compound  system  theory  remark  nuclear quadrupole coupling constant C_Q of ¹⁷O [MHz]
a-InGaO (In:Ga = 1:5)  O atom (bonded to 3 Ga; 3.11 Å from the defect) at an O vacancy (charge 0; the missing O was bonded to 3 Ga; nearest metals Ga at 1.4 Å, Ga at 1.7 Å, Ga at 2.8 Å, Ga at 3.1 Å and Ga at 3.3 Å)  LAK on r2SCAN geometries  such values missed their lab check; a learned potential made the glass; includes a lasting rearrangement of the glass  5.34